DFT results

Calculations on a substrate-free (001) film of beta-Ga₂O₃ (C2/m) made up of 6 cationic layers (Miller indices referred to a 12.2 × 3.0 × 5.8 Å cell, 2×1 surface cell, 2 H₂O adsorbed per 37 Å² cell on each surface) with one-shot HSE06 on r²SCAN+rVV10 orbitals and geometries (remark: the same calculation in r2SCAN+rVV10 missed its lab check) yield a surface energy (mean of both faces, relative to the crystal and free H2O at 0 K) of -0.18 J/m² and an energy change from the bare film (per H2O taken up, negative if favorable) of -1.891 eV.
Calculations on the (021) orthorhombic ZrSi₂ surface (Cmcm, #63) (outer planes as cut: Zr/Si/Si/Si at depths of 0.0/0.7/1.0/2.0 Å, axes: 3.7 × 14.8 × 3.7 Å) with optB88-vdW//rev-vdW-DF2 (remark: not checked against measurements) yield a surface energy of 2.27 J/m².
With PBEsol on r²SCAN+rVV10 geometries, we obtain for a free-standing (11-20) film of 10 cation layers cut from wurtzite (P63mc) ZnO (with 1 × (O replaced by 2 F) on each face per 29 Å² cell) (remark: not checked against measurements) a surface energy (mean of both faces, relative to the crystal and free HF and H2O at 0 K) of 0.58 J/m², an energy relative to the bulk wurtzite (P63mc) phase and free HF and H2O at 0 K of 104.9 meV per cation, an energy change from the bare film (per O replaced by 2 F, taking up HF and giving off H2O, negative if favorable) of -0.852 eV and a magnitude of the difference between its faces' vacuum levels of 0.01 eV.
Calculations on a free-standing (101) film of 5 cation layers cut from tetragonal (P42/nmc) Hf0.5Zr0.5O2 (indexed on a 3.6 × 3.6 × 5.2 Å cell, Hf and Zr in alternate planes, with 4 HF taken up on each face per 45 Å² cell) with r²SCAN+rVV10 (remark: not checked against measurements; it may have no barrier to the lower form; only metastable) yield a surface energy (mean of both faces, relative to the crystal and free HF at 0 K) of -0.93 J/m², an energy relative to the bulk monoclinic (P21/c) phase and free HF at 0 K of -167.7 meV per cation, an energy change from the bare film (per HF taken up, negative if favorable) of -1.717 eV and an energy above the lowest structure found for this film of 6 meV per cation.
Calculations on the (2-1-10) surface of Ru (P63/mmc) (unreconstructed, terrace ending in a close pair of planes, vicinal to (10-10), second lowest-energy edge termination in PBEsol, whose least coordinated atom is Ru with 5 neighbours) with LDA on rescaled PBEsol geometries (remark: not checked against measurements) yield a surface energy of 4.19 J/m².
Calculations on an m-HfO₂ (111) slab in vacuum (P21/c, 6 cation layers) (uncovered surfaces) with one-shot HSE06 on r²SCAN+rVV10 orbitals and geometries (remark: not checked against measurements) yield a surface energy (mean of both faces) of 1.35 J/m² and an energy relative to the bulk monoclinic (P21/c) phase of 341.9 meV per cation.
With PBEsol on r²SCAN+rVV10 geometries, we obtain for an m-ZrO₂ (111) slab in vacuum (P21/c, 5 cation layers) (1×2 lateral cell, bare surfaces) (remark: not checked against measurements) a surface energy (mean of both faces) of 1.28 J/m², an energy relative to the bulk monoclinic (P21/c) phase of 395.5 meV per cation and a magnitude of the difference between its faces' vacuum levels of 0.00 eV.
Calculations on a free-standing (001) film of 9 cation layers cut from rutile (P42/mnm) TiO2 (bare) with one-shot HSE06 on r²SCAN+rVV10 orbitals and geometries (remark: not checked against measurements) yield a surface energy (mean of both faces) of 1.49 J/m².
Calculations on a substrate-free alpha-Al₂O₃ film (R3̄c corundum) with (011̄2) orientation and 8 layers of cations (reference cell for hkl: 4.8 × 4.8 × 13.0 Å, adsorbate loading per face: 2 H₂O per 24 Å²) with one-shot HSE06 on r²SCAN+rVV10 orbitals and geometries (remark: the same calculation in r2SCAN+rVV10 missed its lab check) yield a surface energy (mean of both faces, relative to the crystal and free H2O at 0 K) of -0.17 J/m² and an energy change from the bare film (per H2O taken up, negative if favorable) of -1.496 eV.
Calculations on a free-standing (101) film of 6 cation layers cut from rutile (P42/mnm) SnO2 (with 1 × (O replaced by 2 F) on each face per 27 Å² cell) with LDA on r²SCAN+rVV10 geometries (remark: not checked against measurements) yield a surface energy (mean of both faces, relative to the crystal and free HF and H2O at 0 K) of 0.70 J/m², an energy relative to the bulk rutile (P42/mnm) phase and free HF and H2O at 0 K of 197.3 meV per cation, an energy change from the bare film (per O replaced by 2 F, taking up HF and giving off H2O, negative if favorable) of -1.871 eV and a magnitude of the difference between its faces' vacuum levels of 0.00 eV.
Calculations on a (112̄0)-cut slab of B4 (wurtzite, P63mc) GaN with 10 cationic layers and vacuum on both sides (in-plane lattice constants optimized, areas taken before relaxation, unpassivated) with PBEsol on r²SCAN+rVV10 geometries (remark: not checked against measurements) yield a surface energy (mean of both faces) of 1.86 J/m², an energy relative to the bulk wurtzite (P63mc) phase of 332.8 meV per cation and a magnitude of the difference between its faces' vacuum levels of 0.00 eV.
Calculations on the (001) surface of MoSi2 (I4/mmm) (outer planes as cut: Si/Mo/Si/Si at depths of 0.0/1.3/2.6/3.9 Å, axes: 3.2 × 3.2 × 7.9 Å) with r²SCAN+rVV10//rev-vdW-DF2 (remark: not checked against measurements) yield a surface energy of 2.72 J/m².
With PBEsol on r²SCAN+rVV10 geometries, we obtain for a free-standing (001) film of 3 cation layers cut from rutile (P42/mnm) GeO2 (bare, held to its symmetry) (remark: not checked against measurements; keeps its phase only while its symmetry is held) a surface energy (mean of both faces) of 2.35 J/m², an energy relative to the bulk rutile (P42/mnm) phase of 1900.2 meV per cation and a magnitude of the difference between its faces' vacuum levels of 0.00 eV.
Calculations on the (112) tetragonal CuAl₂ surface (I4/mcm, #140) (outer planes as cut: Al/Al/Al2Cu2/Al at depths of 0.0/0.8/1.4/2.1 Å, axes: 6.0 × 6.0 × 4.9 Å) with r²SCAN+rVV10//rev-vdW-DF2 (remark: not checked against measurements; in this method the crystal is unstable against its neighbouring phases) yield a surface energy (at mid-range chemical potentials) of 1.30 J/m².
With rev-vdW-DF2, we obtain for the (101̄0) hexagonal NbSi₂ surface (P6₄22, #181) (outer planes as cut: Si2/Nb/Si2/Si at depths of 0.0/0.7/1.3/2.0 Å) (remark: not checked against measurements) a surface energy (at mid-range chemical potentials) of 2.43 J/m², a surface energy (Si-poor limit) of 2.52 J/m² and a surface energy (Si-rich limit) of 2.34 J/m².
With LDA on rescaled PBEsol geometries, we obtain for the (650) cubic Cu surface (Fm3̄m, #225) (unreconstructed (110) vicinal) (remark: not checked against measurements) a surface energy of 2.12 J/m². When Cu (Fm-3m) is measured, the mean surface energy is 1.7 J/m² (solid-vapor).
Calculations on the (401) surface of Al (Fm-3m) (unreconstructed, vicinal to (100)) with LDA on rescaled PBEsol geometries (remark: not checked against measurements) yield a surface energy of 1.18 J/m². As measured, Al (fcc, Fm-3m) has a mean surface energy of 1.14 J/m².
Calculations on the (103) tetragonal Al₃Ti surface (I4/mmm, #139) (outer planes as cut: Al/Ti/Al/Al at depths of 0.0/0.6/1.1/1.7 Å, axes: 3.8 × 3.8 × 8.6 Å) with optB88-vdW//rev-vdW-DF2 (remark: not checked against measurements) yield a surface energy (at mid-range chemical potentials) of 2.23 J/m².
Calculations on the (102) surface of Rh2Si (Pnma) (outer planes as cut: Rh/Rh/Rh/Rh at depths of 0.0/0.2/0.3/0.5 Å, axes: 5.5 × 3.9 × 7.4 Å) with RPBE//rev-vdW-DF2 (remark: not checked against measurements) yield a surface energy (at mid-range chemical potentials) of 2.16 J/m².
Calculations on a free-standing (0001) film of 9 cation layers cut from layered hexagonal (P63/mmc) AlN (bare slab, Miller indices for a 3.3 × 3.3 × 4.1 Å cell) with r²SCAN on r²SCAN+rVV10 geometries (remark: not checked against measurements) yield a surface energy (mean of both faces) of 0.96 J/m², an energy relative to the bulk wurtzite (P63mc) phase of 346.6 meV per cation, an energy of the crystal that it was cut from relative to the bulk wurtzite (P63mc) phase of 221.8 meV per cation and a magnitude of the difference between its faces' vacuum levels of 0.00 eV.
With LDA on rescaled PBEsol geometries, we obtain for the (221) CoSi₂ surface (CaF₂ structure, non-reconstructed, cut off-axis from (111), complete Si–Co–Si sandwich atop each terrace, step-edge termination of minimum PBEsol energy midway between the Si-rich and Co-rich limits, fewest neighbors on Co (6), no excess of either element) (remark: not checked against measurements) a surface energy of 2.02 J/m².
Calculations on the (310) monoclinic CuAl surface (C2/m, #12) (outer planes as cut: Al/Al/Al/Cu at depths of 0.0/0.1/0.2/0.5 Å, axes: 12.1 × 4.1 × 6.9 Å) with RPBE//rev-vdW-DF2 (remark: not checked against measurements) yield a surface energy (at mid-range chemical potentials) of 1.21 J/m².